First-principles data

## Σ7 (321)[-111] symmetric tilt grain boundary in fcc Ir
PBEsol+SOC + Landauer transport results
remark: the same calculation in r2SCAN missed its lab check
Sharvin-corrected specific resistance: 0.742 fΩ m²
mean electron reflection probability: 58.7 %
Landauer G/A: 0.7901 ×10¹⁵ S/m²

## Σ9 (111)/(-1-15)[1-10] asymmetric tilt grain boundary in fluorite CoSi2
PBEsol + Landauer transport results
remark: the same calculation in r2SCAN missed its lab check on pure metals' clean boundaries
Sharvin-corrected specific resistance: 1.67 fΩ m²
R̄ (incident from (111) grain): 58.4 %
R̄ (incident from (-1-15) grain): 57.1 %
Landauer G/A: 0.3459 ×10¹⁵ S/m²

## the bcc Mo(110) / D019 Al3Y(0001) junction, listed from the bottom up, matched at 20:4 surface cells, strained by up to 2.4%, each crystal's close-packed rows turned from the last one's by 24°
r²SCAN + Landauer transport results
remark: this method missed its lab check on sharp joins of pure metals; an idealized interface
Sharvin-corrected specific resistance: 1.99 fΩ m²
average reflection probability R for electrons incident from the lower Mo side: 74.5 %
mean reflection probability, electrons incident from upper Al3Y: 45.3 %
Landauer G/A: 0.3009 ×10¹⁵ S/m²

## the hcp Ru(0001) / P63/mmc Al3Ir(11-20) junction, listed from the bottom up, matched at 17:2 surface cells, strained by up to 2.5%, each crystal's close-packed rows turned from the last one's by 9°
LAK + Landauer transport results
remark: the same calculation in r2SCAN missed its lab check on sharp joins of pure metals; an idealized interface; sensitive to the cell, as the crystal has few channels
Sharvin-corrected specific resistance: 6.33 fΩ m²
average reflection probability R for electrons incident from the lower Ru side: 93.5 %
mean reflection probability, electrons incident from upper Al3Ir: 44.5 %
Landauer G/A: 0.1089 ×10¹⁵ S/m²

## the Σ29 (520)[001] symmetric tilt grain boundary in fluorite NiSi2
LAK + Landauer transport results
remark: the same calculation in r2SCAN missed its lab check on pure metals' clean boundaries; a lower structure may exist
Sharvin-corrected specific resistance: 4.55 fΩ m²
mean electron reflection probability: 69.9 %
Landauer G/A: 0.1537 ×10¹⁵ S/m²

## the fcc Cu(111) / fcc Rh(111) junction, mean of 3 small samples, listed from the bottom up, matched at 13:12 surface cells, strained by up to 1.1%, each crystal's close-packed rows turned from the last one's by 16°, with about 25% of the atoms exchanged at random between the two interfacial planes
r²SCAN + Landauer transport results
remark: this method missed its lab check on sharp joins of pure metals; the mixing is imposed, and needn't be stable; it has moments that may be an artifact
Sharvin-corrected specific resistance: 0.634 fΩ m²

## Ta(110)/Al(111) bcc/fcc interface, stack given from the bottom upwards, 5:6 matched surface cells, coherency strain up to 2.3%, azimuthal misorientation 19° between successive crystals' close-packed rows
PBEsol + Landauer transport results
remark: the same calculation in r2SCAN missed its lab check; an idealized interface
Sharvin-corrected specific resistance: 0.995 fΩ m²
average reflection probability R for electrons incident from the lower Ta side: 64.3 %
mean electron reflectance for downward incidence from the upper Al: 59.0 %
Landauer G/A: 0.6199 ×10¹⁵ S/m²

## Σ11 (554)/(-1-18)[1-10] asymmetric tilt grain boundary in bcc Ta
PBEsol+SOC + Landauer transport results
remark: the same calculation in r2SCAN missed its lab check
Sharvin-corrected specific resistance: 0.757 fΩ m²
R̄ (incident from (554) grain): 56.9 %
R̄ (incident from (-1-18) grain): 57.9 %
Landauer G/A: 0.7583 ×10¹⁵ S/m²

## Cu/Cl/Cu sandwich with fcc (111) leads and an Cl coverage of 3 atoms/nm², sequence from the lowest layer up, close-packed rows parallel, top and bottom leads aligned
PBEsol + Landauer transport results
remark: the same calculation in r2SCAN missed its lab check on sharp joins of pure metals; an idealized interface
Sharvin-corrected specific resistance: 0.374 fΩ m²
mean electron reflection probability: 29.4 %
Landauer G/A: 0.7871 ×10¹⁵ S/m²

## (22-41)[1-100] STGB in hcp Re
PBEsol+SOC + Landauer transport results
remark: the same calculation in r2SCAN missed its lab check; a lower structure may exist
Sharvin-corrected specific resistance: 1.09 fΩ m²
mean electron reflection probability: 51.1 %
Landauer G/A: 0.4680 ×10¹⁵ S/m²

## W(110)/Cu(111) (bcc/fcc) contact with an interlayer of 7 Cl atoms per nm², stack given from the bottom upwards, 14:18 matched surface cells, coherency strain up to 1.3%, azimuthal misorientation 6° between successive crystals' close-packed rows
PBEsol+SOC + Landauer transport results
remark: the same calculation in r2SCAN missed its lab check on sharp joins of pure metals; an idealized interface
Sharvin-corrected specific resistance: 2.97 fΩ m²
average reflection probability R for electrons incident from the lower W side: 67.3 %
mean electron reflectance for downward incidence from the upper Cu: 78.0 %
Landauer G/A: 0.2449 ×10¹⁵ S/m²

## the fcc Rh(111) / 12.4 H atoms per nm² / fcc Rh(111) junction, listed from the bottom up, close-packed rows parallel, the two leads aligned
LAK + Landauer transport results
remark: the same calculation in r2SCAN missed its lab check on sharp joins of pure metals; an idealized interface
Sharvin-corrected specific resistance: 0.101 fΩ m²
mean electron reflection probability: 18.2 %
Landauer G/A: 1.812 ×10¹⁵ S/m²

## CsCl-type RuSi(110) / Ta-terminated rock-salt TaN(111) (7 atomic planes) / CsCl-type RuSi(110) junction, bottom-to-top order, 8:11:8 commensurate interface supercell (surface cells per layer), max. strain 3.6%, layer-to-layer twist of close-packed rows 8°, then 8°
LAK + Landauer transport results
remark: the same calculation in r2SCAN missed its lab check on sharp joins of pure metals; an idealized interface
Sharvin-corrected specific resistance: 6.55 fΩ m²
mean electron reflection probability: 72.3 %
Landauer G/A: 0.1104 ×10¹⁵ S/m²

## Pt-rich antiphase boundary on (1 1 1) with displacement vector 1/2[1 0 0] in fluorite PtAl2
PBEsol + Landauer transport results
remark: the same calculation in r2SCAN missed its lab check on pure metals' clean boundaries
Sharvin-corrected specific resistance: 0.742 fΩ m²
mean electron reflection probability: 40.8 %
Landauer G/A: 0.5499 ×10¹⁵ S/m²

## (20-21) twin–matrix interface in TaN (structure type WC)
PBEsol+SOC + Landauer transport results
remark: the same calculation in r2SCAN missed its lab check on pure metals' clean boundaries; a lower structure may exist; sensitive to the cell, as the crystal has few channels; may not be converged
Sharvin-corrected specific resistance: 121 fΩ m²
mean electron reflection probability: 67.3 %
Landauer G/A: 0.005578 ×10¹⁵ S/m²

## asymmetric 35.4° grain boundary (1 -4 1)/(-11 -4 5) (Σ27) in bcc Nb
PBEsol + Landauer transport results
remark: the same calculation in r2SCAN missed its lab check; may depend on the cell's size; a form of nearly equal energy has another resistance; may not be converged
Sharvin-corrected specific resistance: 0.667 fΩ m²
R̄ (incident from (1 -4 1) grain): 56.4 %
R̄ (incident from (-11 -4 5) grain): 55.9 %
Landauer G/A: 0.8417 ×10¹⁵ S/m²

## the CsCl-type NiAl(110) / 12.1 N atoms per nm² / CsCl-type NiAl(110) junction, listed from the bottom up, close-packed rows parallel
PBEsol + Landauer transport results
remark: the same calculation in r2SCAN missed its lab check on sharp joins of pure metals; an idealized interface; its magnetic state is unsure; a lower structure may exist
Sharvin-corrected specific resistance: 3.06 fΩ m²
mean electron reflection probability: 75.9 %
Landauer G/A: 0.2482 ×10¹⁵ S/m²

## the Σ57 (445)[1-10] symmetric tilt grain boundary in fcc Al
r²SCAN + Landauer transport results
remark: this method missed its lab check
Sharvin-corrected specific resistance: 0.292 fΩ m²
mean electron reflection probability: 28.9 %
Landauer G/A: 0.9920 ×10¹⁵ S/m²

## (30-35)[1-210] STGB in hcp Ru
PBEsol + Landauer transport results
remark: the same calculation in r2SCAN missed its lab check
Sharvin-corrected specific resistance: 0.668 fΩ m²
mean electron reflection probability: 53.2 %
Landauer G/A: 0.7964 ×10¹⁵ S/m²

## the bcc Mo(110) / fcc Ir(111) junction, mean of 3 small samples, listed from the bottom up, matched at 14:15 surface cells, strained by up to 1.1%, each crystal's close-packed rows turned from the last one's by 11°, with about 25% of the atoms exchanged at random between the two interfacial planes
r²SCAN + Landauer transport results
remark: this method missed its lab check on sharp joins of pure metals; the mixing is imposed, and needn't be stable
Sharvin-corrected specific resistance: 0.970 fΩ m²

## Al-terminated θ-CuAl2(110) / 3 atomic planes of Ta-terminated rock-salt TaN(111) / Al-terminated θ-CuAl2(110) junction, bottom-to-top order, 3:7:3 commensurate interface supercell (surface cells per layer), max. strain 2.1%, layer-to-layer twist of close-packed rows 17°, then 17°
LAK + Landauer transport results
remark: the same calculation in r2SCAN missed its lab check on sharp joins of pure metals; an idealized interface; a layer is distorted or partly rebuilt; may not be converged
Sharvin-corrected specific resistance: 2.24 fΩ m²
mean electron reflection probability: 66.3 %
Landauer G/A: 0.2963 ×10¹⁵ S/m²

## the hcp Ru(0001) / 15 atomic planes of Ta-terminated rock-salt TaN(111) / hcp Ru(0001) junction, listed from the bottom up, matched at 4:3:4 surface cells, strained by up to 0.3%, each crystal's close-packed rows turned from the last one's by 30° then 30°
r²SCAN + Landauer transport results
remark: this method missed its lab check on sharp joins of pure metals; an idealized interface; a lower structure may exist
Sharvin-corrected specific resistance: 2.16 fΩ m²
mean electron reflection probability: 78.2 %
Landauer G/A: 0.3621 ×10¹⁵ S/m²

## the L12 Al3Sc(111) / 11.5 Cl atoms per nm² / L12 Al3Sc(111) junction, listed from the bottom up, close-packed rows parallel, the two leads aligned
r²SCAN + Landauer transport results
remark: this method missed its lab check on sharp joins of pure metals; an idealized interface; a lower structure may exist
Sharvin-corrected specific resistance: 83.3 fΩ m²
mean electron reflection probability: 97.8 %
Landauer G/A: 0.01174 ×10¹⁵ S/m²

## bcc Mo(110) / 7.2 F atoms per nm² / hcp Ru(0001) junction, stack given from the bottom upwards, 14:15 matched surface cells, coherency strain up to 1.4%, azimuthal misorientation 11° between successive crystals' close-packed rows
r²SCAN + Landauer transport results
remark: this method missed its lab check on sharp joins of pure metals; an idealized interface
Sharvin-corrected specific resistance: 1.14 fΩ m²
average reflection probability R for electrons incident from the lower Mo side: 54.5 %
mean electron reflectance for downward incidence from the upper Ru: 67.8 %
Landauer G/A: 0.5369 ×10¹⁵ S/m²

## the C54 TiSi2(001) / about 5 Å of melt-quenched TiN / C54 TiSi2(001) junction, the lowest in energy of 3 small samples, listed from the bottom up, close-packed rows parallel, with a the shortest axis and c the longest
r²SCAN + Landauer transport results
remark: this method missed its lab check on sharp joins of pure metals; a learned potential made the glass; the film has reacted with the leads
Sharvin-corrected specific resistance: 4.21 fΩ m²
mean electron reflection probability: 69.4 %
Landauer G/A: 0.1649 ×10¹⁵ S/m²

## bcc W(110) / 4 atomic planes of bcc Ta(110) / hcp Ru(0001) junction, bottom-to-top order, 5:5:6 commensurate interface supercell (surface cells per layer), max. strain 2.7%, layer-to-layer twist of close-packed rows 0°, then 19°
PBEsol + Landauer transport results
remark: the same calculation in r2SCAN missed its lab check on sharp joins of pure metals; an idealized interface
Sharvin-corrected specific resistance: 2.02 fΩ m²
average reflection probability R for electrons incident from the lower W side: 60.1 %
mean electron reflectance for downward incidence from the upper Ru: 79.7 %
Landauer G/A: 0.3454 ×10¹⁵ S/m²

## the asymmetric 38.8° grain boundary (-8 -11 10)/(16 -5 -2) (Σ95) in bcc Mo
LAK + Landauer transport results
remark: the same calculation in r2SCAN missed its lab check
Sharvin-corrected specific resistance: 0.963 fΩ m²
R̄ (incident from (-8 -11 10) grain): 52.5 %
R̄ (incident from (16 -5 -2) grain): 53.6 %
Landauer G/A: 0.5505 ×10¹⁵ S/m²

## MoSi2/TiN/MoSi2 heterostructure with C11b (110) leads and a rocksalt (111) spacer that is N-terminated and 3 atomic planes thick, bottom-to-top order, 3:7:3 commensurate interface supercell (surface cells per layer), max. strain 0.8%, layer-to-layer twist of close-packed rows 19°, then 19°
LAK + Landauer transport results
remark: the same calculation in r2SCAN missed its lab check on sharp joins of pure metals; an idealized interface; sensitive to the cell, as the crystal has few channels
Sharvin-corrected specific resistance: 23.6 fΩ m²
mean electron reflection probability: 71.3 %
Landauer G/A: 0.03021 ×10¹⁵ S/m²

## θ-CuAl2 (-7 -3 2)/(-3 -1 6) 56° asymmetric GB
LAK + Landauer transport results
remark: the same calculation in r2SCAN missed its lab check on pure metals' clean boundaries
Sharvin-corrected specific resistance: 0.919 fΩ m²
R̄ (incident from (-7 -3 2) grain): 44.2 %
R̄ (incident from (-3 -1 6) grain): 49.4 %
Landauer G/A: 0.5094 ×10¹⁵ S/m²

## C54 TiSi2(001) / 7 atomic planes of Ta-terminated rock-salt TaN(111) / C54 TiSi2(001) junction, bottom layer first, surface-cell ratio 3:7:3, strain ≤ 0.4%, close-packed rows twisted 18° at the lower interface and 18° at the upper, axes ordered a < b < c
LAK + Landauer transport results
remark: the same calculation in r2SCAN missed its lab check on sharp joins of pure metals; an idealized interface; a lower structure may exist
Sharvin-corrected specific resistance: 3.99 fΩ m²
mean electron reflection probability: 68.4 %
Landauer G/A: 0.1717 ×10¹⁵ S/m²

## the bcc Mo(110) / CsCl-type OsSi(110) junction, listed from the bottom up, matched at 11:6 surface cells, strained by up to 1.4%, each crystal's close-packed rows turned from the last one's by 9°
LAK + Landauer transport results
remark: the same calculation in r2SCAN missed its lab check on sharp joins of pure metals; an idealized interface
Sharvin-corrected specific resistance: 3.64 fΩ m²
average reflection probability R for electrons incident from the lower Mo side: 83.6 %
mean reflection probability, electrons incident from upper OsSi: 53.5 %
Landauer G/A: 0.1884 ×10¹⁵ S/m²

## interface between fcc Cu(111) and Pt2Al3(11-20) (space group P-3m1), stack given from the bottom upwards, 20:3 matched surface cells, coherency strain up to 1.1%, azimuthal misorientation 14° between successive crystals' close-packed rows
PBEsol + Landauer transport results
remark: the same calculation in r2SCAN missed its lab check on sharp joins of pure metals; an idealized interface
Sharvin-corrected specific resistance: 0.761 fΩ m²
average reflection probability R for electrons incident from the lower Cu side: 59.4 %
mean reflection probability, electrons incident from upper Pt2Al3: 9.23 %
Landauer G/A: 0.4506 ×10¹⁵ S/m²